First-principles data

According to HSE, Cu2SnBr2Cl4 in P1 has an E_form of -0.77 eV/atom.
At the r²SCAN level, USbN in P4/nmm shows an E_form of -1.19 eV/atom.
At the r²SCAN level, MnPd₇ in Fm3̄m shows an E_form of -0.20 eV/atom.
At the HSE level, Na₂BaO₂ in C2/c shows an E_form of -1.65 eV/atom.
At the r2SCAN+rVV10 level, Mn₄ThN₄ in I4/m shows an E_form of -0.95 eV/atom.
According to r2SCAN+rVV10, VSbO₄ in P2₁/m has an E_form of -2.09 eV/atom.
According to r2SCAN+U, MgFe₃O₆ in R3 has an E_form of -1.84 eV/atom.
At the r²SCAN level, K6Fe2O5 in Cm shows an E_form of -1.46 eV/atom.
According to r²SCAN, Sr₃Cd₂Zn₄Ga₄Ge₂ in I4/mmm has an E_form of -0.42 eV/atom.
According to r2SCAN+U, MnTi₂O₄ in P4₁ has an E_form of -2.86 eV/atom.
According to r²SCAN, Zr₃Al in Pm3̄m has an E_form of -0.31 eV/atom.
At the r2SCAN+rVV10 level, ordered Cd₀.₅Zn₀.₅Cl₂ in Imma shows an E_form of -1.41 eV/atom.
In experiments on PbClF (P4/nmm), the formation enthalpy is -534 kJ/mol (tetragonal). At the HSE06+D3 level, matlockite (PbClF) shows an E_form of -1.91 eV/atom.
At the r²SCAN level, LiCo₂RhO₆ in R3 shows an E_form of -1.25 eV/atom.
According to r²SCAN, La2Co3Ga in R-3m has an E_form of -0.07 eV/atom.
At the r²SCAN level, WMoC in Pmn2₁ shows an E_form of -0.07 eV/atom.